{"compound": "monoclinic ZrO2", "system": "platinum incorporated on the zirconium sublattice", "method": "DD-RSH-CAM", "minimum Pt–O interatomic distance in charge state +2 [Å]": 1.91, "Δr(Pt) from the lattice site, q = +2 [Å]": 0.08, "minimum Pt–O interatomic distance in charge state +1 [Å]": 1.95, "Δr(Pt) from the lattice site, q = +1 [Å]": 0.35, "minimum Pt–O interatomic distance in charge state 0 [Å]": 1.94, "Δr(Pt) from the lattice site, q = 0 [Å]": 0.31}
{"compound": "w-AlN", "system": "hydrogen at an interstitial site paired with an aluminum vacancy, charge 0, spin 1, about Cs symmetry, nucleus: Al with 4 N at 1.87 to 1.89 Å, 1.87 Å from the atom with the most spin, mean of 2 alike, the lower in isotropic coupling's size of 2 such", "method": "DFT-HSE06", "quadrupole coupling constant CQ(²⁷Al) [MHz]": 2.61, "asymmetry parameter η": 0.86, "net unpaired spin inside the atomic Voronoi polyhedron [electrons]": -0.002, "integrated s spin density inside the atomic PAW sphere [electrons]": -0.003, "local p-channel spin population (PAW-sphere projection) [electrons]": -0.005, "d-orbital spin population in the atom's PAW sphere [electrons]": 0.004}
{"compound": "rearranged form of amorphous Si3N4 with NH2 and NH, then modified (added HCl: 5.2 per nm²)", "system": "recoil ejection of NH4 from the surface, kick along the outward normal to the group NH4 as a whole, which has no covalent bonds to the surface and whose N lies 1.01 Å below the highest atom, 1.16 nm² cell at 0 K, one trajectory after a recoil of 5.975 eV", "method": "r2SCAN molecular dynamics", "remark": "a learned potential made the glass", "z(6.73 fs) − z(0) for NH4 [Å]": 0.54, "z(13.57 fs) − z(0) for NH4 [Å]": 1.06, "z(20.3 fs) − z(0) for NH4 [Å]": 1.56, "z(26.74 fs) − z(0) for NH4 [Å]": 2.01, "z(34.7 fs) − z(0) for NH4 [Å]": 2.54, "z(42.68 fs) − z(0) for NH4 [Å]": 3.03}
{"compound": "interstitial H near the interface of SiO2 on Si0.75Ge0.25(001) strained to Si", "system": "0.9 Å into the Si0.75Ge0.25 from interface 2, bonded to 2 Si at charge +1, bonded to 1 Si at charge -1", "method": "DFT-r2SCAN", "remark": "one site in one model; a metastable level in HSE06; the same calculation in HSE06 missed its lab check", "trap energy ET − EV for the +1/0 transition, with respect to the Si0.75Ge0.25 valence band [eV]": 0.47, "trap energy ET − EV for the 0/-1 transition, with respect to the Si0.75Ge0.25 valence band [eV]": 0.24}
{"compound": "m-HfO2(001)/a-SiO2 heterostructure", "system": "O atom (bonded to 1 H at 0.96 Å and 3 Hf at 2.18 to 2.28 Å; bonded to the added H; 4.5 Å into the monoclinic HfO2 from the interface) at interstitial H (charge +1; 4.8 Å into the monoclinic HfO2 from the interface) in a stack", "method": "HSE06 ΔSCF", "remark": "atoms' shifts narrowly missed their lab check; one small model of the interface", "shift in the oxygen 1s binding energy from its average in the interior of the monoclinic HfO2 in the structure without the defect [eV]": 2.33}
{"compound": "atomic B on the Si-terminated tetragonal MoSi2(112) surface", "system": "1.2 B atoms/nm², most stable site", "method": "BEEF-vdW on rescaled rev-vdW-DF2 geometries", "remark": "the same calculation in rev-vdW-DF2 missed its lab check on pure metals", "energy change on dissociating gaseous BH3 into one B adatom and 3/2 H2(g) (negative if energy is released) [eV]": 0.25}
{"compound": "gaseous OsH4", "system": "name: osmium tetrahydride", "method": "ωB97X-D3(BJ)", "distance from the osmium centre to a ligand hydrogen atom [Å]": 1.587, "smallest ∠(H–Os–H) [°]": 109, "largest hydrogen–osmium–hydrogen bond angle [°]": 110}
{"compound": "an extra Pb atom in fluorosilicate glass (SiOF) with 7% F", "system": "mean over cells' lowest sites", "method": "DFT-r2SCAN", "remark": "not checked against measurements; the glass is a bond-switching model", "(2+/+) level relative to the valence band maximum [eV]": 2.43, "(+/0) level relative to the valence band maximum [eV]": 4.31}